| Compound | Symmetry | Case | Theory | Remark | Result |
|---|---|---|---|---|---|
| Re2GaC | #160 | - | DFT (PBEsol) | - | ΔH_f 0.29 eV atom⁻¹ |
| K2LiP | #160 | - | DFT (PBEsol) | - | average electron effective mass 0.14 m_e |
| BaPbW2O6 | Fm-3m | - | DFT (PBEsol) | doubtful: the cell and its end members may not have kept one structure | energy relative to the composition-weighted average of BaWO3 and PbWO3 in their Pm-3m forms 1.344 meV per atom |
| Cs2LiTlCl6 | Fm-3m | +1.5% biaxial strain in the (001) plane | AM05 | - | strain-induced change in total energy 0.780 meV per atom; mean in-plane normal stress in the tension-positive convention 0.302 GPa |
| InAl2As2Sb | #156 | - | PBEsol+D3 | - | direction-averaged hole mass m_h (harmonic mean) 0.145 m_e; Voigt–Reuss–Hill shear modulus 30.82 GPa; VRH-averaged elastic modulus E 79.31 GPa; second-order elastic constant C11 109.0 GPa; second-order elastic constant C12 40.85 GPa |
| Hf4PdZn | Cmmm | - | MACE-MPA-0 (machine-learned potential) | - | lowest q = 0 optical phonon frequency ν_opt (minus sign if imaginary) 50.25 1/cm |
| Sc2S2Te | #160 | - | vdW-DF2 | - | volume 25.8 Å3/atom |
| ordered Cd0.75Zn0.25Te | #115 | - | DFT (PBEsol) | - | ΔH_f -0.37 eV atom⁻¹ |